First-principles data

Ti2BN in Cmcm, neutral boron-on-nitrogen antisite defect, 32-atom cell / N12 / density of states within about 0.4 eV of the Fermi level: 0.372 states/eV per atom
La2RhAl4Ge2 in C2/m, neutral vacancy on the germanium sublattice, 36-atom cell / DFT (r2SCAN) / mean outward shift of the defect site's first shell of neighbours: 0.009 Å / largest shift of a host atom: 0.079 Å
TiWAl6 in C2/m, Hf substituting for Ti, 1 in 6 / DFT (PBEsol) / substitution energy: 0.25 eV
RhPtNi2Ge2 in P4mm, neutral vacancy on the rhodium sublattice, 24-atom cell, from the pure elements / MS2 (remark: doubtful: it includes the strain energy of another functional's geometry) / defect formation energy: 1.11 eV
ZrSc3N4 in Pm-3m, neutral vacancy on the scandium sublattice, 32-atom cell / DFT (PBEsol) / density of states within about 0.4 eV of the Fermi level: 0.088 states/eV per atom
SrNi6P2 in P4/mmm, neutral nickel-on-phosphorus antisite defect, 36-atom cell / DFT (PBEsol) / density of states within about 0.4 eV of the Fermi level: 1.194 states/eV per atom / spin polarisation near the Fermi level: -1.65 % / largest spin moment on one atom: 0.041 μB
Mg6Ga2N in Fm-3m / MS-PBEl (remark: doubtful: it includes the strain energy of another functional's geometry) / energy of formation: -0.25 eV/atom
ordered In0.5Ga1.5NSb in Cm, (010) facet, 9.5 Å film / DFT (PBEsol) / ionization energy: 4.70 eV